alpha-quartz SiO2, carbon–gallium defect pair (CO–GaSi)
functional: PBE0
remark: C_O–Ga_Si(+3) can rearrange into a lower defect; C_O–Ga_Si(+3) may not be converged; C_O–Ga_Si can rearrange into a lower defect; the host may rearrange around C_O–Ga_Si(+3)
binding energy (positive if they attract) (C_O(+2) + Ga_Si(+1) → C_O–Ga_Si(+3)): 6.18 eV

GdV0.75Ga0.25O3 (No. 62), chemically disordered alloy
functional: r2SCAN+U
volume: 11 Å³/atom

CrB4 (No. 71), single B ↔ Cr site swap, charge: 0
functional: DFT-r2SCAN
remark: ends as another defect, in which an exchanged atom lies far from the site that it was given
energy to exchange two nearby atoms: 6.25 eV

Y2Te3 (No. 166), samarium-for-yttrium substitution (SmY), in the growth that favours it most
functional: r2SCAN+rVV10 with HSE06 band edges
formation energy with Fermi level at valence band top (charge 0): 0.45 eV